Simulation summary

Fe2CoPt in Cmcm (+1.5% shear strain between [010] and [100]) was studied in GGA-PBEsol, where its density of states within about 0.2 eV of the Fermi level equals 0.822 states/eV per atom, its spin polarisation near the Fermi level equals -52.72 %, its largest spin moment on one atom equals 2.672 μB, its energy relative to the unstrained cell equals 0.908 meV/atom and its shear stress equals 1.642 GPa.
Within optB88-vdW, Sn2Cu3Ni3 in Pm, monoclinic (remark: doubtful: it includes the strain energy of another functional's geometry) is found to have an energy of formation of -0.06 eV per atom.
HfSiC2 in Pmm2, orthorhombic was studied in r²SCAN (remark: doubtful), where its mean Fermi velocity equals 6.212 10⁵ m/s.
Within LAK, Se in C2/m (remark: doubtful: the k-mesh, or the interpolation on it, may be too coarse) is found to have a density of states within about 0.2 eV of the Fermi level of 0.108 states/eV per atom.
Within LDA, AlInPBr in P4mm, tetragonal (remark: doubtful: it includes the strain energy of another functional's geometry) is found to have an energy of formation of -0.30 eV per atom.
InGaAl3N5 in R3m (-2% biaxial strain in the (0001) plane) was studied in GGA-PBE, where its hole mass (harmonic mean over directions) equals 0.676 m_e, its energy relative to the unstrained cell equals 12.30 meV/atom and its mean in-plane stress, positive in tension equals -8.418 GPa.
gold (Au) was studied in LDA, where its bulk modulus equals 191 GPa. In the lab, Au (Fm-3m) shows a bulk modulus of 173.2 GPa (300 K).
GeSi3 in P3m1 (+2.4% biaxial strain in the (0001) plane, other dimensions held) was studied in Tersoff (force field), where its energy relative to the unstrained cell equals 16.21 meV/atom and its mean in-plane stress, positive in tension equals 4.982 GPa.
Within LDA, Ge2Ga2Te5 in P-3m1, trigonal (+0.8% equibiaxial strain in (0001)) (remark: doubtful) is found to have a density of states within about 0.2 eV of the Fermi level of 0.393 states/eV per atom.
Within PET-OMat-S (machine-learned potential), Li3Co2NiO6 in C2/m (+0.8% biaxial strain in the (001) plane) is found to have a volume of 8.4 Å³ per atom.
Within r²SCAN, MoCrO3F2 in P21/m is found to have a net moment of 0.57 μB per atom.
GaAl4As5 in Cm (-3% uniaxial strain along [001]) was studied in r²SCAN, where its volume equals 22.4 Å³ per atom.
Within GGA-PBE, ZrHf5N6 in P-62m, hexagonal is found to have a density of states within about 0.4 eV of the Fermi level of 0.264 states/eV per atom.
Within GGA-PBE, Be2NiAgAl2 in Pm (at 12 GPa) is found to have a volume of 12.1 Å³ per atom.
MnTlO3 in P6_3cm, hexagonal was studied in PBE+U, where its energy of formation equals -1.52 eV per atom.
Within GGA-PBEsol, layered lithium nickel dioxide (-0.8% equibiaxial strain in (0001)) is found to have a net moment of 0.25 μB per atom.
tungsten triselenide (WSe3) in Pm-3m, cubic was studied in GGA-PBE, where its lowest optical phonon at the zone centre (negative if imaginary) equals -54.78 cm⁻¹.
Within AM05+SOC, L10 FeNi in P4/mmm, tetragonal is found to have a density of states within about 0.2 eV of the Fermi level of 0.643 states/eV per atom, a mean Fermi velocity of 4.379 10⁵ m/s and a largest spin moment on one atom of 2.579 μB. Experimentally, Fe0.5Ni0.5 (alloy, Fm-3m) has an ordered moment of 2.54 μB (single crystal, for Fe, 300 K, disordered, neutron scattering).
ordered Ge0.75Si0.25 in Pmn2_1, orthorhombic (+1.5% axial strain in the [001] direction) was studied in LDA, where its energy relative to the unstrained cell equals 2.277 meV/atom and its uniaxial stress, positive in tension equals 2.241 GPa.
Within r²SCAN, H2Mg2SiO5 in Imm2 (-1% biaxial strain in the (001) plane) is found to have a longest distance from Si to its first shell of neighbours of 1.639 Å and a strain normal to the (001) plane of 0.947 %.
ordered Mg0.25Cd0.5Zn0.25Te in Pm, monoclinic was studied in r²SCAN, where its lattice constant a equals 7.866 Å, its lattice constant b equals 4.538 Å, its lattice constant c equals 7.881 Å, its density equals 5.167 g/cm³, its mean distance to the nearest neighbour equals 2.736 Å and its β of the conventional cell equals 109.5 °.
ordered MgSe0.25Te0.75 in P-6m2, hexagonal was studied in GGA-PBEsol, where its energy of formation equals -0.92 eV per atom.
ordered Sc0.8Al0.2N in R-3m, rhombohedral was studied in GGA-PBEsol (remark: doubtful: it includes the strain energy of another functional's geometry), where its energy of formation equals -1.91 eV per atom.
WNb in Cmmm, orthorhombic was studied in MACE-MPA-0 (machine-learned potential), where its energy relative to the Cmme structure equals -14.14 meV/atom.